First-principles data

We ran r²SCAN on tetragonal CuRuW (I4mm, no. 107) and found that its crystal density is 14.01 g/cm3, its ⟨dNN⟩ is 2.617 Å, its a-axis length is 3.136 Å, its lattice parameter c is 8.400 Å and its average distance from the W site to its 10 nearest neighbors is 2.658 Å.
When MgGaAlSe2TeS (P1) (P1 order with 50% unlike pairs) is calculated with HSE, the calculated band gap Eg is 2.58 eV.
We ran M06 on orthorhombic ordered Zn₀.₁₂₅Cd₀.₈₇₅Se₀.₁₂₅Te₀.₈₇₅ (Pmm2, no. 25) and found that its calculated band gap Eg is 1.69 eV.
When Ag2InGaO4 (P312) is calculated with GGA-PBEsol, the median photon energy hν for optical transitions is 4.920 eV and the energy relative to the ordered P3̄m1 structure is -26.19 meV atom⁻¹.
We ran r²SCAN on monoclinic ordered Cs₀.₅K₀.₅ZnSb₀.₇₅P₀.₂₅ (Cm, no. 8) (+1.6% [001] uniaxial strain) and found that its calculated minimum direct band gap is 0.298 eV.
We ran SevenNet-l3i5 (machine-learned potential) on orthorhombic Al₆AsN₃P₂ (Pmm2, no. 25) (16 GPa) and found that its average volume per atom is 11.4 A^3/atom.
When tetragonal AlPd₇ (I4/mmm, no. 139) is calculated with GGA-PBEsol (remark: without LO-TO splitting), the highest optical phonon frequency at Γ is 253 cm⁻¹.
We ran EAM (force field) on Fe2Co3Cu3 (P-4m2) (+2% uniaxial strain along [110], other dimensions held) and found that its energy relative to the unstrained structure is 2.976 meV atom⁻¹ and its uniaxial stress (tension positive) is 3.900 GPa.